formula, case, functional, smallest Mo–C separation [Å], Mo–N distance [Å]
gaseous Mo(CO)5(NMe3)⁻, "doublet, in loosely held pieces, anion of: pentacarbonyl(trimethylamine)molybdenum", ωB97X-D3(BJ), 1.938, 4.539